Relaxed structures from a DFT study of a Si vacancy near the interface of Si2N2O on Si(001)

They can include metastable forms and reference structures, such as a clean host or a free molecule. Learned potentials proposed many of the starting structures, and made any amorphous part.

A periodic cell (H8N50O25Si160, charge -2), relaxed in HSE06:
243
Lattice="11.5491 0 0 0 11.5491 0 -0.0578 0.2343 28.0609" pbc="T T T"
O 7.37 7.488 0.1
N 11.333 0.223 0.16
N 3.515 3.324 0.364
Si 9.518 3.9 0.719
Si 6.558 11.493 0.673
Si 1.381 0.338 0.886
Si 5.108 3.688 0.932
Si 5.906 7.632 0.853
Si 1.379 7.771 0.898
Si 9.715 0.099 0.973
Si 10.491 7.808 1.01
Si 2.088 4.019 1.127
Si 1.898 9.813 2.037
Si 5.824 1.807 2.122
Si 9.636 5.864 2.083
Si 5.972 9.648 2.092
Si 5.595 5.712 2.184
Si 9.539 2.058 2.253
Si 9.768 9.682 2.255
Si 1.678 2.09 2.407
Si 1.931 5.98 2.356
Si 7.653 5.816 3.444
Si 3.902 9.764 3.37
Si 3.81 1.916 3.484
Si 7.637 1.993 3.597
Si 11.485 5.779 3.597
Si 7.792 9.624 3.568
Si 0.101 9.755 3.618
Si 11.37 2.047 3.745
Si 3.832 5.934 3.684
Si 3.829 0.047 4.885
Si 3.835 3.885 4.862
Si 7.677 3.943 4.898
Si 7.686 7.709 4.908
Si -0.011 7.771 4.912
Si 3.866 7.905 4.906
Si 7.701 11.584 4.913
Si 11.516 0.081 5.016
Si 11.481 3.953 5.051
Si 5.743 3.943 6.243
Si 1.928 0.078 6.3
Si 5.756 0.066 6.254
Si 9.58 0.052 6.337
Si 1.933 3.903 6.272
Si 9.545 3.945 6.338
Si 1.927 7.795 6.269
Si 5.767 7.811 6.29
Si 9.608 7.759 6.291
Si 5.757 2.016 7.604
Si 1.939 5.838 7.611
Si 5.729 5.851 7.626
Si 1.922 2.006 7.653
Si 9.577 2.003 7.667
Si 9.588 5.854 7.683
Si 1.896 9.705 7.658
Si 5.757 9.728 7.661
Si 9.574 9.681 7.686
Si 3.847 2.036 8.994
Si 7.648 2.014 9.012
Si 11.526 2.012 8.996
Si 0.008 5.815 8.98
Si 3.822 5.832 9.013
Si 7.644 5.851 9.008
Si 3.826 9.723 9.023
Si 11.525 9.697 9.023
Si 7.65 9.725 9.052
Si -0.002 7.731 10.329
Si 3.818 7.766 10.339
Si 3.832 0.139 10.365
Si 7.647 0.121 10.405
Si 11.525 0.104 10.362
Si -0.012 3.916 10.394
Si 3.814 3.92 10.415
Si 7.651 3.925 10.389
Si 7.631 7.769 10.358
Si 9.599 7.738 11.639
Si 9.601 0.109 11.722
Si 1.907 0.175 11.72
Si 9.591 3.914 11.741
Si 5.712 7.739 11.719
Si 1.909 7.765 11.704
Si 5.718 0.138 11.781
Si 1.888 3.92 11.811
Si 5.737 3.911 11.781
Si 5.671 9.688 13.006
Si 9.622 9.666 12.957
Si 1.898 9.753 12.951
Si 9.634 1.999 13.146
Si 5.716 5.831 13.131
Si 1.909 5.88 13.132
Si 9.555 5.866 13.056
Si 1.879 2.017 13.245
Si 5.723 2.038 13.236
Si 7.656 9.578 14.215
Si 0.005 9.838 14.294
Si 11.465 5.997 14.39
Si 3.742 9.697 14.367
Si 7.733 1.986 14.525
Si 3.829 5.819 14.549
Si 7.654 5.817 14.47
Si 3.791 2.019 14.677
Si 11.485 2.045 14.655
Si 7.677 11.416 15.594
Si 7.568 7.793 15.743
Si -0.013 7.998 15.667
Si 11.515 4.167 15.825
Si 3.686 7.815 15.778
Si 3.775 11.493 15.845
Si 7.798 3.939 15.912
Si 11.506 11.534 15.903
Si 3.765 3.985 16.104
Si 9.547 8.272 16.877
Si 5.803 10.722 16.902
Si 5.603 8.2 17.053
Si 5.872 3.672 17.237
Si 1.768 7.844 17.202
Si 9.42 11.157 17.19
Si 9.723 4.484 17.312
Si 1.716 4.539 17.364
O 9.3 1.034 18.026
N 1.566 6.179 17.987
N 9.108 9.634 18.036
N 1.751 9.245 18.072
N 6.094 2.206 18.266
H 9.994 3.408 18.284
O 5.338 7.28 18.412
O 1.38 3.34 18.456
Si 9.811 6.672 18.459
N 6.277 4.703 18.617
Si 6.147 0.515 18.744
N 1.713 0.486 18.911
N 8.281 7.201 19.07
Si 1.414 10.307 19.284
Si 5.429 5.98 19.407
Si 8.833 1.49 19.504
Si 1.639 2.112 19.503
Si 6.599 3.287 19.525
Si 8.311 8.886 19.473
N 11.07 7.205 19.591
N 4.868 11.25 19.625
Si 1.108 6.541 19.658
Si 3.308 0.358 19.769
N 7.498 0.49 19.882
N 3.337 2.084 19.905
N 4.027 5.151 19.928
H 7.879 6.698 19.854
O 6.82 9.408 19.921
N 8.204 3.037 19.994
O 0.04 9.91 20.08
N 2.386 7.41 20.394
O 10.096 1.209 20.473
Si 4.039 3.501 20.613
N 2.601 10.538 20.607
N 1.167 5.238 20.742
Si 10.919 8.553 20.664
Si 5.496 10.004 20.747
O 5.639 3.157 20.834
O 6.238 6.454 20.807
N 9.269 8.847 20.913
N 0.798 2.458 21.029
Si 2.844 5.692 21.12
N 4.76 8.591 21.477
Si 7.489 0.325 21.595
Si 10.826 2.084 21.634
Si 8.403 3.258 21.707
O 10.006 3.496 21.84
Si 1.345 3.923 21.775
N 3.026 3.981 21.836
Si 3.092 8.076 21.782
N 6.032 11.115 21.997
Si 5.913 7.43 22.097
O 0.004 8.257 22.145
H 7.642 4.41 22.17
Si 2.423 10.718 22.247
N 8.703 10.97 22.355
N 8.026 1.755 22.503
Si 8.706 9.283 22.459
N 3.051 6.552 22.603
N 7.21 8.436 22.722
O 1.084 11.395 22.824
O 3.609 11.643 22.793
N 2.576 9.209 22.963
Si 5.133 0.271 23.236
N 10.746 1.399 23.236
H 6.029 2.51 23.29
Si 9.134 0.706 23.41
N 5.183 1.977 23.41
N 0.81 4.242 23.466
N 5.407 6.372 23.48
H 6.807 8.81 23.581
Si 11.138 8.076 23.702
Si 0.825 1.051 23.866
O 7.972 6.054 23.884
N 10.562 6.5 23.929
N 9.76 9.121 23.902
N 2.215 2.088 23.961
Si 3.79 5.926 23.987
Si 3.886 2.572 24.29
Si 11.345 5.106 24.439
N 3.522 4.265 24.451
Si 1.912 3.641 24.64
Si 6.548 5.966 24.618
Si 2.222 9.325 24.607
Si 9.242 5.957 24.826
N 0.9 8.197 24.836
N 5.433 11.321 24.841
H 1.816 10.662 24.939
N 8.538 11.561 24.917
N 9.894 4.369 25.039
H 5.175 10.398 25.162
O 6.576 4.474 25.256
Si 9.228 10.025 25.264
O 0.576 0.69 25.441
N 3.23 6.72 25.455
O 3.491 9.251 25.703
O 6.461 7.102 25.791
N 0.649 5.556 25.914
Si 1.531 6.977 25.873
N 4.135 2.051 25.974
Si 5.434 0.964 26.063
O 8.105 9.187 26.107
N 6.879 1.947 26.158
O 8.947 6.697 26.248
N 9.805 1.737 26.331
N 1.646 3.245 26.326
O 10.418 10.483 26.288
Si 8.273 0.973 26.367
Si 9.78 3.433 26.449
Si 10.986 0.469 26.526
Si 6.897 3.613 26.607
Si 7.724 7.706 26.6
Si 3.568 7.918 26.64
Si 2.95 2.434 27.132
Si 0.809 4.418 27.244
N 8.391 3.873 27.379
N 1.999 7.693 27.391
O 5.462 11.668 27.473
O 5.815 4.208 27.609
N 10.809 3.961 27.711
O 4.718 8.02 27.742
H 10.021 8.186 27.664
O 2.406 1.024 27.797
N 8.155 0.288 28.012

A periodic cell (H8N50O25Si160, charge -4), relaxed in HSE06:
243
Lattice="11.5491 0 0 0 11.5491 0 -0.0578 0.2343 28.0609" pbc="T T T"
O 7.366 7.491 0.097
N 11.329 0.224 0.156
N 3.511 3.32 0.352
Si 9.516 3.9 0.729
Si 6.56 11.497 0.683
Si 1.377 0.335 0.89
Si 5.102 3.682 0.937
Si 5.903 7.633 0.861
Si 1.376 7.769 0.9
Si 9.712 0.099 0.978
Si 10.495 7.806 1.015
Si 2.091 4.017 1.131
Si 1.893 9.813 2.037
Si 5.821 1.806 2.128
Si 9.638 5.864 2.084
Si 5.966 9.652 2.093
Si 5.596 5.707 2.183
Si 9.539 2.057 2.256
Si 9.762 9.68 2.259
Si 1.678 2.089 2.408
Si 1.929 5.981 2.358
Si 7.652 5.82 3.44
Si 3.899 9.768 3.366
Si 3.807 1.925 3.493
Si 7.636 1.995 3.599
Si 11.484 5.784 3.599
Si 7.787 9.63 3.568
Si 0.098 9.753 3.623
Si 11.37 2.043 3.744
Si 3.833 5.936 3.687
Si 3.828 0.048 4.89
Si 3.832 3.89 4.876
Si 7.675 3.95 4.901
Si 7.68 7.714 4.912
Si 11.535 7.772 4.925
Si 3.866 7.912 4.908
Si 7.698 11.586 4.919
Si 11.515 0.082 5.022
Si 11.479 3.953 5.051
Si 1.927 0.083 6.307
Si 5.755 0.07 6.262
Si 9.578 0.056 6.343
Si 1.926 3.911 6.281
Si 5.745 3.948 6.253
Si 9.543 3.949 6.343
Si 1.929 7.799 6.274
Si 5.761 7.819 6.296
Si 9.6 7.767 6.298
Si 5.755 2.019 7.614
Si 1.934 5.846 7.619
Si 5.726 5.862 7.629
Si 1.917 2.011 7.661
Si 9.578 2.006 7.673
Si 9.583 5.862 7.688
Si 1.899 9.71 7.661
Si 5.752 9.732 7.669
Si 9.569 9.686 7.694
Si 3.845 2.041 9.002
Si 7.649 2.016 9.021
Si 11.524 2.017 9.009
Si 0.002 5.826 8.99
Si 3.821 5.836 9.022
Si 7.637 5.86 9.013
Si 3.824 9.731 9.034
Si 11.525 9.704 9.028
Si 7.646 9.732 9.063
Si -0.002 7.741 10.342
Si 3.818 7.771 10.35
Si -0.022 0.108 10.374
Si 3.826 0.144 10.379
Si 7.644 0.126 10.422
Si -0.015 3.926 10.402
Si 3.812 3.923 10.428
Si 7.644 3.935 10.388
Si 7.631 7.775 10.369
Si 9.601 0.111 11.733
Si 1.905 0.178 11.739
Si 9.578 3.919 11.735
Si 1.911 7.781 11.719
Si 5.71 7.75 11.73
Si 9.602 7.75 11.653
Si 5.713 0.147 11.793
Si 1.882 3.917 11.821
Si 5.736 3.909 11.795
Si 5.656 9.698 13.023
Si 9.639 9.671 12.982
Si 1.908 9.763 12.982
Si 9.637 2.012 13.142
Si 5.713 5.837 13.136
Si 1.909 5.884 13.132
Si 9.557 5.867 13.058
Si 1.873 2.02 13.264
Si 5.712 2.046 13.26
Si 7.659 9.59 14.212
Si 0.01 9.884 14.322
Si 11.468 6.002 14.396
Si 3.749 9.752 14.414
Si 7.735 1.965 14.527
Si 7.655 5.819 14.474
Si 3.824 5.826 14.557
Si 3.787 1.97 14.693
Si 11.47 2.018 14.66
Si 7.675 11.402 15.624
Si 7.565 7.801 15.739
Si -0.01 8.012 15.657
Si 11.514 4.155 15.813
Si 3.691 7.828 15.776
Si 7.799 3.928 15.903
Si 3.629 11.493 15.971
Si 0.051 11.554 15.972
Si 3.76 3.97 16.086
Si 5.782 10.743 16.847
Si 9.551 8.281 16.87
Si 5.604 8.217 17.052
Si 9.448 11.168 17.148
Si 5.868 3.669 17.224
Si 1.769 7.842 17.194
Si 9.724 4.485 17.3
Si 1.715 4.528 17.351
O 9.309 1.041 18.017
N 1.567 6.17 17.983
N 9.125 9.64 18.035
N 1.742 9.211 18.111
N 6.088 2.202 18.262
H 9.993 3.421 18.287
Si 9.811 6.674 18.443
O 5.344 7.283 18.417
O 1.383 3.337 18.463
N 6.273 4.697 18.615
Si 6.143 0.497 18.71
N 1.703 0.477 18.941
N 8.285 7.205 19.068
Si 1.413 10.296 19.295
Si 5.433 5.979 19.398
Si 8.83 1.483 19.486
Si 1.638 2.107 19.503
Si 6.593 3.278 19.515
Si 8.318 8.895 19.455
Si 1.111 6.54 19.645
N 11.071 7.202 19.59
N 4.871 11.249 19.627
Si 3.31 0.351 19.763
N 7.494 0.486 19.871
N 3.335 2.078 19.911
N 4.031 5.151 19.933
H 7.889 6.706 19.857
O 6.827 9.405 19.932
N 8.198 3.03 19.988
O 0.045 9.911 20.11
N 2.39 7.401 20.396
O 10.086 1.209 20.473
Si 4.038 3.498 20.609
N 2.614 10.527 20.614
N 1.167 5.239 20.741
Si 10.918 8.546 20.661
Si 5.497 10.005 20.738
O 5.638 3.153 20.833
O 6.239 6.449 20.81
N 9.269 8.843 20.909
N 0.794 2.458 21.032
Si 2.844 5.692 21.117
N 4.762 8.592 21.481
Si 7.486 0.323 21.579
Si 10.82 2.085 21.628
Si 8.396 3.252 21.694
O 9.998 3.495 21.841
Si 1.345 3.924 21.77
N 3.025 3.978 21.836
Si 3.094 8.074 21.778
N 6.031 11.115 21.996
Si 5.915 7.429 22.091
O 0.001 8.242 22.146
H 7.634 4.402 22.163
Si 2.426 10.713 22.249
Si 8.706 9.281 22.45
N 8.697 10.968 22.351
N 8.02 1.752 22.498
N 3.051 6.549 22.604
N 7.212 8.431 22.725
O 1.085 11.393 22.824
O 3.608 11.626 22.822
N 2.569 9.202 22.964
Si 5.138 0.266 23.238
N 10.741 1.396 23.231
H 6.01 2.518 23.246
Si 9.127 0.704 23.402
N 5.18 1.973 23.411
N 0.809 4.244 23.466
N 5.407 6.368 23.479
H 6.811 8.804 23.584
Si 11.135 8.072 23.701
Si 0.82 1.051 23.861
O 7.973 6.048 23.883
N 10.56 6.498 23.934
N 9.761 9.121 23.897
N 2.209 2.087 23.958
Si 3.79 5.923 23.985
Si 3.881 2.567 24.288
Si 11.345 5.105 24.444
N 3.52 4.261 24.451
Si 1.909 3.639 24.64
Si 6.548 5.965 24.617
Si 2.218 9.319 24.606
Si 9.24 5.952 24.829
N 0.897 8.191 24.838
N 5.443 11.319 24.846
H 1.805 10.653 24.941
N 8.537 11.56 24.913
N 9.894 4.367 25.041
H 5.163 10.402 25.166
O 6.575 4.477 25.26
Si 9.227 10.026 25.258
O 0.572 0.688 25.435
N 3.232 6.718 25.454
O 3.49 9.249 25.7
O 6.462 7.107 25.785
N 0.65 5.553 25.917
Si 1.532 6.973 25.876
N 4.129 2.042 25.969
Si 5.436 0.965 26.066
O 8.106 9.186 26.101
N 6.879 1.948 26.151
O 8.943 6.694 26.248
N 9.803 1.737 26.323
N 1.64 3.241 26.323
O 10.419 10.483 26.28
Si 8.272 0.972 26.366
Si 10.984 0.469 26.526
Si 9.779 3.432 26.453
Si 6.897 3.611 26.61
Si 7.723 7.707 26.601
Si 3.569 7.916 26.64
Si 2.945 2.429 27.131
Si 0.808 4.414 27.251
N 8.39 3.873 27.378
N 2.002 7.691 27.39
O 5.464 11.675 27.476
O 5.808 4.197 27.608
N 10.806 3.959 27.711
O 4.724 8.02 27.735
H 10.016 8.191 27.671
O 2.398 1.018 27.789
N 8.155 0.288 28.006

A periodic cell (H16N100O50Si321, charge +2), relaxed in HSE06:
487
Lattice="11.5491 11.5491 0 -11.5491 11.5491 0 -0.0578 0.2343 28.0609" pbc="T T T"
O -4.223 7.469 0.101
O 7.324 7.481 0.085
N -0.212 11.782 0.161
N 11.322 11.77 0.167
N -8.045 14.872 0.38
N 3.502 14.872 0.363
Si 6.529 11.486 0.646
Si -2.052 3.905 0.731
Si -5.002 11.505 0.688
Si -2.046 15.457 0.733
Si 5.863 7.644 0.843
Si -5.679 7.628 0.87
Si 1.377 7.77 0.903
Si -10.171 11.875 0.892
Si 1.39 11.878 0.89
Si -6.447 15.243 0.942
Si 5.097 15.238 0.938
Si 1.359 19.304 0.925
Si -1.063 7.797 1.015
Si 9.698 11.646 0.981
Si -1.836 11.65 0.979
Si -1.073 19.346 1.022
Si 2.082 15.563 1.143
Si 2.082 4.017 1.156
Si -9.646 9.802 2.044
Si 1.907 9.805 2.045
Si -1.919 5.859 2.101
Si -5.58 9.647 2.099
Si 5.962 9.65 2.089
Si 5.813 13.347 2.107
Si -5.719 13.363 2.132
Si -1.916 17.407 2.106
Si 5.588 5.718 2.184
Si 5.587 17.254 2.2
Si -2.013 2.055 2.256
Si -1.776 9.678 2.254
Si -2.004 13.604 2.257
Si -1.787 21.226 2.26
Si 1.684 2.075 2.418
Si 1.94 5.982 2.369
Si 1.685 13.628 2.415
Si 1.931 17.519 2.379
Si -7.638 9.756 3.384
Si 3.912 9.754 3.385
Si -3.901 5.804 3.461
Si -7.727 13.456 3.495
Si 3.817 13.458 3.491
Si -3.9 17.358 3.454
Si -0.056 5.77 3.602
Si -3.749 9.613 3.567
Si 7.788 9.614 3.565
Si 0.108 9.746 3.621
Si -3.899 13.533 3.603
Si 7.631 13.529 3.586
Si -0.06 17.312 3.617
Si 0.102 21.29 3.621
Si -0.177 2.032 3.746
Si 3.844 5.92 3.703
Si 3.836 17.47 3.71
Si -0.171 13.585 3.751
Si -3.872 3.92 4.905
Si -3.845 7.702 4.915
Si 0.01 7.761 4.917
Si -7.662 7.896 4.926
Si 3.895 7.889 4.924
Si -7.693 11.588 4.897
Si -3.82 11.572 4.915
Si 3.849 11.59 4.894
Si 7.716 11.577 4.907
Si -7.679 15.415 4.882
Si 3.848 15.418 4.883
Si -3.844 15.477 4.906
Si -3.848 19.25 4.914
Si 0.005 19.307 4.924
Si -0.015 0.068 5.018
Si -0.047 3.937 5.049
Si -0.009 11.621 5.021
Si -0.048 15.483 5.068
Si -1.987 3.923 6.329
Si 1.958 3.88 6.269
Si -1.918 7.747 6.293
Si -5.75 7.804 6.308
Si 1.951 7.78 6.273
Si 5.801 7.787 6.313
Si -9.598 11.611 6.298
Si -5.755 11.601 6.263
Si -1.939 11.589 6.342
Si 1.952 11.618 6.309
Si 5.783 11.609 6.257
Si 9.597 11.586 6.331
Si 1.952 15.429 6.294
Si -5.756 15.454 6.265
Si 5.755 15.467 6.271
Si -1.925 19.291 6.3
Si 1.946 19.328 6.281
Si -1.979 15.473 6.359
Si -5.783 5.839 7.637
Si 1.98 5.814 7.601
Si -5.714 13.528 7.644
Si 5.772 13.538 7.642
Si -5.745 17.358 7.642
Si 1.966 17.369 7.624
Si -1.931 5.832 7.671
Si -9.618 9.693 7.662
Si -5.741 9.726 7.681
Si -1.932 9.669 7.69
Si 1.933 9.693 7.66
Si 5.8 9.724 7.66
Si -9.587 13.534 7.653
Si -1.923 13.527 7.691
Si 1.952 13.533 7.685
Si 9.606 13.533 7.662
Si -1.927 17.385 7.701
Si -1.943 21.217 7.685
Si 0.013 1.983 8.984
Si -3.858 5.836 9.015
Si 0.043 5.782 8.957
Si 3.883 5.786 8.982
Si -7.681 9.713 9.021
Si 0.019 9.681 9.027
Si 3.872 9.72 9.011
Si 0.017 13.53 9.036
Si -7.65 13.551 8.986
Si 7.687 13.55 9.021
Si 0.039 17.344 8.998
Si 3.858 17.367 9.015
Si 0.01 21.232 9.021
Si -3.836 9.728 9.074
Si 7.691 9.711 9.055
Si -3.811 13.508 9.082
Si 3.862 13.543 9.052
Si -3.84 17.351 9.067
Si 0.049 7.697 10.296
Si 3.921 7.735 10.261
Si -7.689 7.757 10.332
Si -3.867 7.766 10.349
Si 0.039 19.271 10.332
Si -3.835 3.916 10.402
Si 0.037 3.884 10.374
Si -11.531 11.634 10.361
Si 0.027 11.613 10.406
Si 3.831 11.628 10.437
Si -7.656 11.668 10.372
Si 7.69 11.657 10.408
Si -7.662 15.433 10.395
Si 0.038 15.443 10.42
Si 3.873 15.466 10.428
Si -3.861 19.306 10.369
Si -3.765 11.621 10.514
Si -3.786 15.409 10.475
Si -1.894 7.71 11.614
Si 2.022 7.694 11.578
Si -1.899 19.273 11.649
Si -5.788 7.735 11.699
Si 5.759 7.726 11.708
Si 9.647 11.648 11.722
Si -9.592 11.702 11.713
Si 1.956 19.315 11.697
Si -1.883 3.888 11.751
Si 1.953 3.853 11.762
Si 1.893 11.626 11.835
Si -5.756 11.67 11.781
Si 5.761 11.678 11.782
Si -5.752 15.419 11.787
Si 1.946 15.462 11.808
Si 5.805 15.478 11.791
Si -1.783 11.567 11.899
Si -1.829 15.377 11.871
Si 2.012 5.836 13.005
Si -1.895 5.864 13.034
Si 1.888 9.54 12.983
Si -9.604 9.748 12.962
Si -5.808 9.674 12.99
Si 5.721 9.677 12.998
Si -1.894 21.208 12.958
Si -5.727 5.864 13.137
Si -1.752 9.503 13.103
Si -5.744 17.357 13.106
Si -1.924 17.406 13.079
Si 1.97 17.434 13.118
Si -1.851 1.985 13.159
Si -9.608 13.539 13.238
Si 5.808 13.597 13.219
Si -5.749 13.555 13.251
Si 1.977 13.572 13.257
Si -1.683 13.45 13.371
Si -3.812 9.506 14.186
Si 7.689 9.571 14.215
Si 0.083 6.253 14.252
Si -7.73 9.706 14.348
Si 3.76 9.709 14.322
Si 0.031 21.43 14.279
Si 0.171 8.778 14.437
Si -0.008 17.602 14.389
Si 3.887 5.743 14.461
Si -3.771 5.859 14.485
Si -3.726 13.543 14.542
Si 7.783 13.525 14.52
Si -3.834 17.347 14.48
Si 3.903 17.384 14.506
Si 0.008 2.129 14.643
Si 3.891 13.612 14.637
Si -7.702 13.519 14.679
Si 0.287 13.619 14.933
Si -3.938 11.389 15.48
Si 3.828 7.767 15.632
Si 7.603 11.405 15.593
Si 0.037 4.375 15.745
Si -7.725 7.826 15.734
Si 7.616 7.781 15.735
Si 0.012 19.606 15.674
Si -3.777 7.838 15.799
Si 3.671 11.542 15.8
Si -3.714 3.949 15.878
Si -7.752 11.458 15.913
Si -3.704 15.474 15.932
Si 0.06 15.831 15.872
Si -0.116 23.117 15.929
Si -7.716 15.51 16.061
Si 3.833 15.596 16.079
Si 0.297 9.769 16.637
Si 1.396 11.978 16.714
Si -5.695 10.692 16.907
Si 5.728 10.74 16.869
Si -1.976 19.818 16.912
Si -5.822 8.175 17.06
Si 5.646 8.198 17.067
Si -1.844 8.646 17.055
Si 1.885 19.467 17.102
Si -1.786 4.569 17.204
Si 2.134 7.604 17.235
Si 9.332 11.169 17.157
Si -5.644 15.219 17.229
Si 5.911 15.265 17.215
Si 1.803 4.515 17.28
Si -9.739 11.123 17.277
Si -1.785 16.007 17.327
Si 1.825 16.3 17.337
Si -2.796 11.126 17.437
N 1.469 9.048 17.857
N 1.693 6.166 18.032
N 9.093 9.635 18.037
O -2.346 12.572 18.019
O 9.281 12.605 17.995
N 1.91 21.03 18.004
N 1.713 17.934 18.051
N 6.074 13.775 18.223
H -1.45 3.595 18.267
N -2.709 9.679 18.285
N -5.471 13.751 18.274
H -1.481 14.93 18.296
O 1.424 3.423 18.442
Si -1.71 6.716 18.355
O -6.193 7.274 18.417
O 5.263 7.257 18.404
N 1.758 12.41 18.389
O 1.451 15.209 18.511
Si -1.787 18.175 18.464
N -9.641 12.192 18.637
N -5.266 16.249 18.624
N 6.305 16.265 18.632
Si 6.098 12.084 18.706
Si -5.425 12.067 18.764
N -3.272 7.164 18.965
N -3.311 18.747 19.062
Si 1.691 2.184 19.443
Si 5.469 5.979 19.419
Si 1.634 13.871 19.383
Si 5.482 17.538 19.433
Si 8.277 8.893 19.455
N 4.758 11.25 19.55
Si 3.181 11.918 19.51
Si 8.816 13.027 19.477
Si -2.741 13.053 19.54
Si -4.935 14.831 19.521
Si 6.617 14.818 19.493
H -3.627 6.487 19.629
Si -3.378 8.761 19.615
Si 1.471 9.384 19.592
N -6.714 11.213 19.605
N -0.545 18.625 19.645
Si 1.078 6.506 19.704
N -0.558 6.982 19.654
Si -8.257 11.894 19.731
Si 1.103 18.146 19.701
Si 1.644 21.03 19.712
N 7.452 12.052 19.845
O 6.774 9.426 19.866
N -4.078 12.038 19.896
N 3.277 13.61 19.873
H -3.674 18.269 19.881
N 4.078 5.131 19.991
O -4.821 9.358 20.019
O -0.084 9.587 20.008
N -8.205 13.604 19.966
N -3.342 14.596 20.001
N 8.221 14.585 19.951
N 4.089 16.692 19.99
O 0.066 21.232 20.04
N 2.068 7.897 20.271
N 2.334 10.657 20.386
O -1.448 12.744 20.442
O 10.086 12.731 20.439
N 2.081 19.488 20.365
N -9.026 10.637 20.645
Si 4.061 14.941 20.615
Si 5.467 10.047 20.692
Si -7.457 14.96 20.665
Si -0.729 19.98 20.721
N 1.326 5.285 20.799
O -5.292 6.518 20.821
O 6.238 6.492 20.808
Si -0.791 8.315 20.756
Si -6.113 10.017 20.805
O 5.649 14.631 20.795
O -5.869 14.674 20.848
N 1.322 16.899 20.795
N 0.742 14.099 20.911
N -2.352 20.374 20.922
N 0.783 2.481 20.951
N -2.417 8.634 21.032
Si 2.985 17.024 21.244
Si 2.983 5.461 21.253
N 4.694 8.609 21.372
N -6.874 8.593 21.48
Si -0.741 2.069 21.594
Si -4.083 11.859 21.616
Si 7.463 11.898 21.57
Si -0.74 13.643 21.605
Si 3.052 8.136 21.744
Si -3.165 14.806 21.731
Si 8.408 14.823 21.67
O -1.532 3.502 21.777
Si 1.329 3.876 21.821
O -1.561 15.053 21.823
N 3.022 15.415 21.844
Si 1.304 15.479 21.786
Si 3.03 19.681 21.844
N 3.047 3.874 21.888
N 5.99 11.152 21.933
N -5.565 11.147 22.011
H -3.894 4.444 22.104
Si -5.682 7.451 22.133
Si 5.875 7.473 22.085
Si 2.344 10.802 22.105
O -0.057 8.154 22.185
H -3.931 15.953 22.192
O -0.071 19.75 22.188
Si -9.153 10.783 22.322
N -2.855 10.941 22.336
N 8.673 10.992 22.331
N 3.05 6.604 22.488
Si -2.92 9.26 22.549
Si 8.652 9.309 22.472
O 3.574 11.728 22.496
N -3.528 13.286 22.494
N 8.008 13.329 22.467
N 3.037 18.123 22.525
N 7.13 8.497 22.717
O 1.045 11.473 22.739
N -4.452 8.49 22.809
O -7.962 11.718 22.786
N 2.518 9.297 22.858
O -10.497 11.452 22.852
N -9.014 9.257 23.016
Si 5.048 11.888 23.136
N -0.831 1.428 23.212
N -0.821 12.966 23.207
Si -6.44 11.885 23.261
N 5.104 13.592 23.334
N 0.786 4.272 23.448
N 5.364 6.405 23.448
Si -2.42 12.239 23.41
Si 9.1 12.276 23.403
N -6.406 13.595 23.393
H 5.998 14.062 23.372
N 0.77 15.798 23.434
N -6.193 6.367 23.47
H -5.527 14.087 23.457
H 6.751 8.826 23.604
H -4.874 8.863 23.657
Si -0.474 8.065 23.756
Si -0.488 19.623 23.752
Si 0.785 1.111 23.897
O -3.622 6.048 23.867
N -1.834 9.118 23.941
Si 0.799 12.624 23.863
O -3.62 17.619 23.853
N -1.041 18.046 23.949
N -1.853 20.681 23.904
Si 3.761 5.991 23.981
N -1.043 6.499 23.966
N -9.379 13.706 23.963
N 2.176 13.668 23.951
Si 3.749 17.519 24.002
Si -7.703 14.169 24.31
Si 3.842 14.161 24.294
N 3.477 4.335 24.435
Si -0.251 5.106 24.443
N 3.455 15.863 24.429
Si -0.258 16.647 24.428
Si 2.179 9.373 24.544
Si -5.04 5.971 24.621
Si -5.038 17.544 24.605
Si 1.873 3.71 24.695
N 5.303 11.378 24.741
Si 1.856 15.223 24.676
Si 2.141 20.905 24.675
Si -2.368 5.933 24.839
N 0.889 8.218 24.799
H 1.769 10.713 24.836
N -6.144 11.367 24.848
Si -2.368 17.491 24.827
N -3.029 11.566 24.912
N 8.494 11.579 24.9
N 0.836 19.753 24.861
N -1.688 4.355 25.033
H 5.139 10.43 25.049
H -9.844 10.688 24.968
N -1.7 15.907 25.027
H -6.384 10.438 25.165
Si -2.355 10.035 25.309
Si 9.186 10.05 25.273
O 6.537 16.031 25.254
O -5.006 16.058 25.253
N 3.2 6.802 25.394
O 0.542 12.225 25.415
N 3.186 18.346 25.408
O -10.997 12.287 25.455
O 3.437 9.305 25.64
O 6.416 7.159 25.743
O -5.135 7.132 25.763
O -8.143 9.305 25.763
N 0.685 5.533 25.87
Si 1.511 6.999 25.86
N 0.682 17.049 25.858
Si 1.49 18.521 25.878
Si 5.402 12.523 26.026
N -7.434 13.642 25.972
N 4.119 13.637 25.957
O -3.481 9.191 26.129
O 8.074 9.207 26.114
Si -6.134 12.551 26.087
N -4.684 13.522 26.137
N 6.85 13.503 26.124
O -2.668 6.678 26.249
O -2.668 18.239 26.236
O -1.15 10.49 26.303
N -1.755 13.292 26.322
N 9.782 13.289 26.325
N 1.62 14.766 26.34
O -1.148 22.053 26.26
N 1.633 3.253 26.353
Si -3.293 12.542 26.375
Si 8.245 12.536 26.372
Si -1.795 3.431 26.46
Si -0.575 12.027 26.538
Si 10.965 12.032 26.544
Si -1.795 14.986 26.457
Si -3.875 7.706 26.609
Si 3.536 7.988 26.612
Si -4.672 15.187 26.61
Si 6.869 15.165 26.61
Si -3.87 19.273 26.594
Si 3.52 19.494 26.663
Si 2.941 13.978 27.146
Si -8.614 13.987 27.16
Si 0.795 4.428 27.272
Si 0.797 15.953 27.26
N -3.184 3.866 27.381
N 1.98 7.713 27.367
O 5.466 11.64 27.406
N -3.179 15.43 27.384
N 1.962 19.201 27.4
O -6.104 11.703 27.483
O -5.766 15.771 27.601
O 5.787 15.769 27.604
N -0.766 3.99 27.7
O -6.865 8.015 27.744
O 4.694 8.071 27.703
H -1.533 8.152 27.665
N -0.764 15.537 27.7
H -1.535 19.701 27.669
O -9.152 12.565 27.79
O 2.417 12.555 27.789
N 8.136 11.844 28.003
N -3.406 11.853 28.01
